crystal; space group; system; functional; mean binding energy of the K [eV per atom]; mean voltage for removing all the K [V]; swelling with the K, against the emptied crystal [%]; energy above rivals with all the K removed [meV per atom]; mean voltage of taking out all its K [V]
KMnF4; C2/c; element: K; r2SCAN; 5.42; 5.42; 26.4; 58; 5.42